We ran harmonic transition-state theory on r²SCAN+rVV10//rev-vdW-DF2 on the reaction Zr(cyclo[CCHCHCHCH])* → Zr* + cyclo[CCHCHCHCH]* on Al-terminated D023-ZrAl3(110) (remark: the same calculation in rev-vdW-DF2 missed its lab check on barriers) and found that its log10 of the forward rate coefficient in s⁻¹ at 200 °C is -12.9, its log10 of the forward rate coefficient in s⁻¹ at 300 °C is -8.3, its log10 of the forward rate coefficient in s⁻¹ at 400 °C is -5.1 and its log10 of the backward rate constant in site⁻¹ s⁻¹ at 300 °C and unit coverages is 6.2.